First-principles data

formula  space group  system  lab value  functional  remark  result
Na₃Cd  Fm3̄m  -  -  PET-OMat-S (machine-learned potential)  -  heat of formation -0.1 eV/atom
CrCl3  -  sheet  -  LDA  -  EA 5.2 eV
YCr₅Fe₇  Imm2  -  -  PBE  -  maximum site-projected spin moment 1.970 μ_B
BaBiS₂Br  I4mm  -  -  PBEsol  -  heat of formation -1.1 eV/atom
ordered Mg₀.₅Zn₀.₅SiO₃  C2/c  -  -  r2SCAN  -  m_e* 0.47 m_e
ordered MoS₀.₅Se₁.₅  P6̄m2  -  -  LDA  doubtful: it includes the strain energy of another functional's geometry  energy per atom referenced to the P3m1 atomic arrangement 3.332 meV/atom
MgCd₂S₃  P6₃mc  biaxially strained by +2% in the (101̄0) plane, cell otherwise fixed  -  r2SCAN  -  mean NN distance 2.528 Å; shortest bond length from S to its first coordination sphere 2.487 Å; longest S–X distance (X = first-shell neighbor) 2.588 Å
VSeO₄  P2₁/c  ferromagnetic  -  mBJ  -  total magnetic moment per atom 0.2 μB/atom
Mo  Im3̄m  -  bulk modulus 263 GPa (bcc, polycrystal)  PBE  -  incompressibility 260 GPa
Ru₄CSi₃  R3  -  -  MACE-MPA-0 (machine-learned potential)  -  V/N 13 Å3/atom
TiPdGe  P-62m  -3% uniaxial strain along [11-20]  -  vdW-DF-cx  -  average DOS within approximately ±0.2 eV of the Fermi level 0.503 states/eV per atom
2H-SiC  P63mc  -1.5% biaxial strain in the (0001) plane  -  PBEsol  -  strain perpendicular to the (0001) plane 0.326 %